First-principles data

Task: estimate the ωB97M-V//ωB97X-D3(BJ) result for the BF + I⁻ channel of DEA to gaseous BFI (remark: not checked against measurements).
Answer: thermodynamic energy threshold E_thr at 0 K -1.84 eV

Task: estimate the RPBE result for an isolated Cu adatom on Cu(100) with in-surface Pb at a concentration of 1/4 ML (remark: the same calculation in r2SCAN+rVV10 missed its lab check on metal adatoms; the adatom is metastable, as it's lower once it enters or rearranges the surface; the added element's arrangement is assumed).
Answer: atomic adsorption energy with respect to the isolated atom (negative means binding) -2.164 eV

Task: estimate the DFT (r2SCAN) result for an O atom (bonded to 2 In and 1 Ga; 3.33 Å from the defect) at interstitial H (charge -1; as a hydroxyl; nearest metals Ga at 2.6 Å, In at 2.9 Å, In at 3.0 Å, Ga at 3.8 Å and Zn at 3.8 Å) in amorphous InGaZnO4 of low density (4.75 g/cm³) (remark: not checked against measurements; a learned potential made the glass; metals trap two of the electrons, and in HSE06 such forms are almost never as stable as charge +1; without the cell's charged background, about 0.2 eV higher per unit of positive charge; with the core hole its sign may differ).
Answer: initial-state O 1s core-level binding energy shift relative to the O average in the defect-free film -0.33 eV and change in the atom's initial-state O 1s binding energy on introducing the defect -0.25 eV

Task: estimate the r2SCAN+rVV10 result for hydroxylated m-HfO2(001) [7.6 bridging OH nm⁻², 3.8 OH nm⁻² → Cl] (1.05 nm² supercell).
Answer: initial mean Bader charge of surface Hf later bonded to 1 added Cl 2.69 e, mean Bader charge of surface Hf bonded to 1 added Cl, after modification 2.67 e, average backbond length to O before the modification for surface Hf bound to 1 of the added Cl (intact backbonds only) 2.086 angstrom and average length of the unbroken Hf–O back bonds after surface modification, for surface Hf atoms with 1 added Cl attached 2.099 angstrom

Q: What does ωB97M-V//ωB97X-D3(BJ) give for gaseous HfCp2(OMe)⁻ (singlet, anion of: bis(cyclopentadienyl)(methoxo)hafnium) (remark: more diffuse functions might bind the anion more; the ion is at best metastable)?
A: The ΔE_elec(triplet − singlet) is 0.48 eV.

Q: What does hybrid DFT (HSE06) give for the point defect W_{i} in GaN (total spin moment of 1 μB in the +3 charge state and 2 μB in the +2 charge state, with a metastable structure in the +3 charge state)?
A: The mass-weighted displacement ΔQ between charge states +3 and +2 is 2.05 amu^½ Å and the maximum atomic displacement between charge states +3 and +2 is 0.12 angstrom.

Q: What does ωB97M-V/C-PCM//B3LYP-D4 with no outer waters give for Cu(H2O)4+ + C3H3N2- = Cu(C3H4N2)(OH) + 3 H2O (in aqueous solution) (ligand, in any protonation state: pyrazole) (remark: the same calculation in ωB97M-V/SMD missed its lab check)?
A: The log₁₀ K_bind (25 °C) is 17.1.

Q: What does transition-state theory on optB88-vdW//r2SCAN+rVV10 give for the reaction PhCOOH → C7H5O2* + H* (by O-H scission, opening one of the surface's Si-O bonds; PhCOOH = benzoic acid) on a-SiO2 (4.1 OH/nm²) (1.45 nm² periodic slab, gas held at 10 Pa) (remark: r2SCAN+rVV10 missed its lab check on sticking probabilities; one patch of a glass that a learned potential made; the product can fall back, so it assumes a further step that takes 1 s; the slab has a lower form; with estimated vibrations)?
A: The log10 of the net turnover frequency in s⁻¹ at 150 °C, neglecting competing reactions is -9.4, the log10 of the net turnover frequency in s⁻¹ at 250 °C, neglecting competing reactions is -7.7, the log10 of the net turnover frequency in s⁻¹ at 350 °C, neglecting competing reactions is -8.5 and the log10 of the net turnover frequency in s⁻¹ at 450 °C, neglecting competing reactions is -9.2.

Q: What does PBEsol ΔSCF on r2SCAN+rVV10 geometries give for a surface Al atom (bonded to F and 3 O, and to C of the adsorbate; 1.4 Å below the adsorbate-free surface's top heavy atom) beside intact adsorbed AlMe3 on amorphous Al2O3 with 7.2 F per nm² (coverage 0.90 per nm²) (remark: its lab check passed, but had no case like this; one small patch, and a learned potential made the glass; the surface is metastable, as it has a lower form; partly dissociated, with a bond stretched by over 18%; its calibration, in a metal, may not carry over; at best metastable, as a reacted form is lower; a bond of the surface opens)?
A: The Al 2p3/2 core-electron binding energy (CEBE) from the adsorbate-free substrate's vacuum level on a scale anchored to one measured line is 80.83 eV.

Q: What does r2SCAN+rVV10 give for the band of the antisymmetric deformation of CH3 bonded to Ge (2 modes per cell) at the reacting site after the step SiH3CH3(g) → SiH3* + CH3* (at the two atoms of one dimer (bare Ge and bare Ge)) on Si(001)-(2×1):H surface (termination intact outside the sites involved) (2.4 nm² surface cell) (remark: the product may have lower forms)?
A: The intensity-weighted band center in the harmonic approximation is 1439 cm-1 and the ν̃_harm with H replaced by ²H is 1041 cm-1.

Q: What does DFT (r2SCAN) give for interstitial As in monoclinic ZrO2 (P21/c)?
A: The Bader charge of the As atom in charge state +5 is 2.76 e, the Bader charge of the As atom in charge state +3 is 1.85 e, the Bader charge of the As atom in charge state +1 is 0.72 e, the Bader charge of the As atom in charge state -1 is -0.26 e and the Bader charge of the As atom in charge state -3 is -1.12 e.

Q: What does r2SCAN+rVV10 give for one HCl molecule in OSG network (SiCOH) of composition Si27C18O45H54 with 1.5 silicon atoms per CH3 group (at the saddle point of the hop through one cell's limiting aperture, centered 1.96 Å from the closest atom of the undeformed glass, nearest contact H–O 1.91 Å) (remark: the glass is a bond-switching model; a lower path may be missing)?
A: The molecular Bader charge is -0.02 e, the internuclear distance of the molecule's bond is 1.297 angstrom, the maximum atomic displacement of the glass is 0.82 angstrom and the strain energy of the glass network is 0.17 eV.

Task: estimate the rev-vdW-DF2//r2SCAN+rVV10 result for the reaction Ru(C6H6)(chd) → C12H13Ru* + H* (by C-H scission; Ru(C6H6)(chd) = (benzene)(1,3-cyclohexadiene)ruthenium) on a-MoO3 with 4.1 OH/nm² (Mo native oxide model) (surface cell area 1.46 nm²) (remark: r2SCAN+rVV10 missed its lab check on barriers; a lower path may exist; its electronic state is in doubt; one patch of a glass that a learned potential made).
Answer: ΔE‡ (from the adsorbed state) 1.49 eV and transition-state energy referenced to the reactants at infinite separation 0.03 eV

Task: estimate the detailed balance with unit sticking on r2SCAN+rVV10//rev-vdW-DF2 result for AlBr2Cl adsorbed on the (110) facet of Al3Ta with Al as the terminating layer (remark: the same calculation in rev-vdW-DF2 missed its lab check on binding energies).
Answer: log10 of the thermal desorption rate constant k_des in s⁻¹ at 200 °C -8.8, log10 of the thermal desorption rate constant k_des in s⁻¹ at 300 °C -4.3 and log10 of the thermal desorption rate constant k_des in s⁻¹ at 400 °C -1.2

Q: What does r2SCAN with half a core hole give for an O atom (of a hydroxyl; neighbours In at 2.12 Å (which has 5 O), In at 2.21 Å (6 O), Zn at 2.36 Å (5 O); H at 0.984 Å; 0.98 Å from the defect) at interstitial H (charge +1; as a hydroxyl; nearest metals Ga at 2.5 Å, In at 2.5 Å, In at 2.5 Å, Zn at 2.7 Å and In at 3.3 Å) in amorphous In-Ga-Zn oxide (In:Ga:Zn = 4:1:1) (1 eV broadening, energy scale calibrated to ZnO's measured peak) (remark: not checked against measurements; a learned potential made the glass)?
A: The O K-edge XANES peak height (absolute cross section, peak 1 of 4) is 0.90 Mb, the σ_abs at O K-edge peak 2 of 4 is 0.91 Mb, the absolute height of the 3rd of 4 oxygen K-edge absorption peaks is 1.01 Mb and the O K-edge XAS intensity at the top of peak 4 of 4 (as a cross section) is 0.94 Mb.

Task: estimate the r2SCAN+rVV10 result for a full inhibitor layer of benzoic acid (bound by PhCOOH → C7H5O2* + ½ H2) on clean (0001) facet of Ru (1.57 nm² periodic slab, molecular surface concentration 1.9 nm⁻²).
Answer: work function 4.11 eV

Q: What does DFT (r2SCAN) give for InAs (space group F-43m) doped with 6.6×10²⁰ cm⁻³ S occupying 3.7% of the As sublattice (periodic doping, neutral charge state, lattice vectors held at pristine r2SCAN+rVV10 values, SOC off) (remark: the same calculation in HSE06 missed its lab check; the Fermi level is uncertain; the sampled k-points may miss some valleys)?
A: The EF − EV is 1.447 eV and the energy upshift ΔE of the fundamental absorption edge is 1.423 eV.

Task: estimate the ωB97M-V/SMD//B3LYP-D4 result for the aqueous cleavage of the Y-O bond of Y(OH)2(H2O)-OSi(OH)3 (a cluster model of a silicate of Y) by F⁻ (3 further explicit waters, etchant at 1 mol/L, a path on which the metal first binds the new group) (remark: this method missed its lab check; includes the metal's uptake of water; the metal may hold too few waters; forms with a further bridge, which can be much lower, were left out).
Answer: relative Gibbs energy of the pre-reactive complex (25 °C, separated reactants as zero) -40.2 kJ/mol, first transition-state free energy referenced to the reactants at infinite separation (yttrium–fluorine bond formation, 25 °C) -8.8 kJ/mol, G(first intermediate) − G(separated reactants) at 25 °C (intermediate with the bond intact and a new non-water group on the metal) -53.4 kJ/mol, Gibbs free energy change from the isolated reactants to the second transition state (involving 2 H transfers) at 25 °C -27.2 kJ/mol, G_rel of intermediate 2 after coordination of a new non-water ligand to the metal and before bond cleavage (25 °C, reference: separated reactants) -30.5 kJ/mol and relative Gibbs energy of the post-reaction complex (25 °C, separated reactants as zero) -12.0 kJ/mol

Q: What does scalar-relativistic r2SCAN give for an isolated pair of neutral C and Cd atoms (lowest electronic state found, positive if the Cd end is positive)?
A: The dipole moment at R = 1.6 Å is 2.30 D, the dipole moment at R = 1.8 Å is 2.57 D and the dipole moment at R = 2 Å is 2.79 D.

Q: What does r2SCAN ΔSCF give for interstitial Pt in beta-Si3N4 (P63/m) (charge 0, atom: Pt with 9 N at 2.37 to 2.92 Å and 5 Si at 2.67 to 3.06 Å, part of the defect) (remark: such values missed their lab check, which had only other elements)?
A: The Pt 4f BE shift referenced to the platinum-on-silicon defect with charge 0 is -4.33 eV, the initial-state Pt 4f binding-energy shift with respect to the Pt_Si defect with charge 0 is -4.94 eV and the final-state relaxation contribution to the Pt 4f BE shift (reference: Pt on the Si sublattice at charge 0) is 0.61 eV.

Task: estimate the rev-vdW-DF2//r2SCAN+rVV10 result for aluminum (110) surface, bare before adsorption, with 2.2 × 10¹⁴ F atoms/cm² adsorbed (0.90 nm² supercell) (remark: r2SCAN+rVV10 missed its lab check on level shifts).
Answer: work function 5.24 eV and ΔWF vs. unmodified surface 0.98 eV

Q: What does DFT (r2SCAN) give for N_O in amorphous In-Ga-Zn-O (In:Ga:Zn = 3:2:1) (O site, original bond lengths Ga–O 1.88 Å, Zn–O 1.98 Å, In–O 2.36 and 2.58 Å) (remark: a learned potential made the glass; not checked against measurements, and a related check on crystals missed; a single hole may be bound too weakly; one site in one model)?
A: The effective correlation energy U_eff is -0.01 eV.

Task: estimate the DFT (r2SCAN) result for an interface-adjacent O vacancy for o-Hf0.5Zr0.5O2(100) on a-SiO2 (1.9 Å into the amorphous SiO2 from interface 1, at a site bonded to 2 Si, Fermi level at the VBM of orthorhombic Hf0.5Zr0.5O2, against O2 molecules) (remark: one site in one model; the defect moves or rebonds away from this site; a nearby site is lower; a lower state of another sort isn't counted; not converged with the cell's size; not checked against measurements).
Answer: E^f (q = +2) 2.27 eV

Task: estimate the DFT (r2SCAN) result for the 180° domain wall on (31-40) in wurtzite AlN (an IDB* with a kink every 3½ cells, whose step moves those kinks, at -4% biaxial strain across the polar axis) (remark: not checked against measurements).
Answer: domain-wall energy 322.2 mJ/m², DW migration barrier (whole wall, one step) 223.1 mJ/m² and ΔP between the adjacent domains 309.0 μC/cm2

Task: estimate the scalar-relativistic r2SCAN result for an isolated pair of neutral Sb and Hg atoms (lowest electronic state found, spin-unrestricted).
Answer: ⟨S^2⟩ at 1.5 Å separation 0.76, ⟨S^2⟩ at 1.6 Å separation 0.76, ⟨S^2⟩ at 1.8 Å separation 0.76, ⟨S^2⟩ at 2 Å separation 0.76, ⟨S^2⟩ at 2.2 Å separation 0.76 and ⟨S^2⟩ at 2.4 Å separation 3.76

Task: estimate the r2SCAN+rVV10 result for the reaction AsH3(g) → AsH2* + H* (dissociative adsorption) at the two atoms of one dimer (bare Si and bare Si) on clean Si(001)-2×1, with one P atom just under the site (2.36 nm² cell).
Answer: ZPE correction to the apparent activation barrier, measured from the separated reactants 0.00 eV and zero-point vibrational energy (ZPVE) correction to the reaction energy of the product relative to the separated reactants 0.07 eV

Task: estimate the harmonic transition-state theory on RPBE//rev-vdW-DF2 result for the elementary step (CH3)3CNH2* → CH3C(CH2)(CH3)NH2* + H* on PF3-covered Mo(110) with 3.6 preadsorbed PF3 per nm² (supercell area of 1.12 nm²) (remark: may be too fast, as any rise to the separated fragments isn't counted).
Answer: log₁₀ of the forward rate constant kf (s⁻¹) at 200 °C 5.4, log₁₀ of the forward rate constant kf (s⁻¹) at 300 °C 6.7 and log₁₀ of the forward rate constant kf (s⁻¹) at 400 °C 7.6

Q: What does RPBE//rev-vdW-DF2 give for the elementary step *COH → *CO + *H on the Ni/Si-terminated (010) facet of NiSi in the cell setting with b < a < c (remark: not checked against measurements)?
A: The reaction energy E_rxn, non-interacting separate adsorbates is -0.83 eV.

Q: What does DFT-LDA give for layered hexagonal (held flat) GaN with B on 16.7% of the cation sites (clamped to the wurtzite phase's (0001) plane at +2% biaxial strain, one quasi-random Ga40B8N48 cell) (remark: not checked against measurements)?
A: The energy above the wurtzite film is 392.9 meV per formula unit.

Q: What does ωB97M-V//ωB97X-D3(BJ) give for the gas-phase dissociative electron attachment e⁻ + GeMe2Cl2 → GeMeCl2 + CH3⁻ (remark: not checked against measurements)?
A: The thermodynamic energy threshold E_thr at 0 K is 3.32 eV.

Q: What does transition-state theory on ωB97M-V//r2SCAN+rVV10 give for the reaction N-H* + GeH4 → N-GeH3* + H2 on amorphous Si2N2O with surface coverages of 1.7 nm⁻² for NH2, 3.4 nm⁻² for OH and 3.4 nm⁻² for NH (1.18 nm² periodic slab, gas held at 10 Pa) (remark: r2SCAN+rVV10 missed its lab check on sticking probabilities; its edge-sharing tetrahedra may be unusually reactive; one patch of a glass that a learned potential made; the slab has a lower form; with estimated vibrations)?
A: The log10(k/s⁻¹) from the adsorbed state at 250 °C is -7.5.

Task: estimate the PBE0-D3(BJ)/SMD//B3LYP-D4 with no outer waters result for the aqueous conversion of [NbOF3(H2O)2] (distorted octahedral, singlet) to [NbOF3(H2O)] (square pyramidal, singlet) (balanced with H2O(l)) (remark: not checked against measurements).
Answer: ΔG° at 25 °C 13.7 kJ/mol